First-principles data

Within LAK on r²SCAN geometries, a Zn atom (bonded to 4 O at 1.92 to 2.07 Å) (the higher in coupling of 2 such) in amorphous gallium zinc oxide with an atomic Ga:Zn ratio of 1:5 (no defects, quench #5) (remark: such values missed their lab check; a learned potential made the glass) is found to have a quadrupole coupling C_Q of ⁶⁷Zn of 32.6 MHz.

A Zn atom (bonded to 4 O; 3.54 Å from the defect) at interstitial H (charge -1; as H on metal; nearest metals Zn at 1.6 Å, Zn at 1.7 Å, Zn at 2.9 Å, Zn at 3.2 Å and Zn at 3.2 Å) in amorphous indium zinc oxide with an atomic In:Zn ratio of 1:5 was studied in LAK on r²SCAN geometries (remark: such values missed their lab check; a learned potential made the glass; usually not the lowest form at this charge; includes a lasting rearrangement of the glass; the sign means little, as η is near 1), where its quadrupole coupling C_Q of ⁶⁷Zn equals -12.1 MHz.

Within LAK on r²SCAN geometries, a Zn atom (bonded to 4 O at 1.91 to 2.22 Å) in amorphous gallium zinc oxide with an atomic Ga:Zn ratio of 1:1 (no defects, quench #8) (remark: such values missed their lab check; a learned potential made the glass) is found to have a quadrupole coupling C_Q of ⁶⁷Zn of 26.5 MHz.